DFT results

Compound  Space group  Functional  Result
tetragonal Ni₃Co₃IrMo  P4̄m2, tetragonal  LDA  density of states within about 0.2 eV of the Fermi energy 1.368 states/eV per atom; spin polarization near EF -13.29 %; largest on-site spin moment 0.611 Bohr magnetons
orthorhombic ReWMoNbSe₈  Pmm2, orthorhombic  HSE06+D3(BJ)  formation enthalpy -0.65 eV/atom